Calculated properties

We ran r²SCAN+U+rVV10 on the indium tin vanadium chloride InSnVCl6 (P312) and found that its theoretical band gap is 0.53 eV.
When C19H15FeNO3 (P-1) is calculated with r²SCAN+rVV10, the field gradient Vzz (N) is -2.59 ×10²¹ V/m², the field gradient's asymmetry (N) is 0.02, the quadrupole coupling size (N) is 1.28 MHz, the highest NQR line (N) is 0.964 MHz, the field gradient Vzz (Fe) is 10.6 ×10²¹ V/m² and the field gradient's asymmetry (Fe) is 0.21.
When BaSn2 intermetallic (P6_3/mmc) is calculated with r2SCAN, the electrons per atom (filled shells, Ba 5p) is 6.0, the band centre from the Fermi level (filled shells, Ba 5p) is -14.68 eV, the electrons per atom (filled shells, Sn 5s) is 1.6, the band centre from the Fermi level (filled shells, Sn 5s) is -7.77 eV, the electrons per atom (filled shells, Sn 5p) is 3.1 and the band centre from the Fermi level (filled shells, Sn 5p) is -2.90 eV.
We ran r²SCAN+rVV10 on PaOI (R-3m) and found that its energy above hull is 16 meV/atom, its cohesive energy is 6.16 eV/atom, its density is 8.41 g/cm³ and its formation energy with spin-orbit coupling is -2.426 eV/atom.
When ScMgZn2 intermetallic (P6_3/mmc) is calculated with r2SCAN, the width of hyperbolic range is 0.00 eV and the mean interband ε2 from 800 to 2500 nm is 30.
When RbNaTeBr6 (P312) is calculated with r²SCAN+rVV10, the mean Bader basin volume (Rb) is 29.6 Å³, the mean Bader basin volume (Na) is 9.4 Å³, the mean Bader basin volume (Te) is 19.7 Å³ and the mean Bader basin volume (Br) is 43.1 Å³.
We ran r2SCAN on HfTiC2 (P4/mmm) and found that its formation energy is -0.97 eV per atom.
When ZrRh2Pt intermetallic (P4/mmm) is calculated with r2SCAN, the mean Bader charge (Zr) is 1.82 e, the mean Bader charge (Rh) is -0.46 e and the mean Bader charge (Pt) is -0.90 e.